First-principles data

1. TiN(335) slab (space group Fm$\bar{3}$m), unreconstructed Ti-ended (111) vicinal, 2nd-lowest-energy edge termination (PBEsol, midway μ), minimum coordination 3 on Ti, off-stoichiometry of +0.33 N per step period relative to bulk and terraces: PBEsol (remark: not checked against measurements) electron work function 4.11 eV; vs experimental value: TiN (Fm-3m): work function 4.7 eV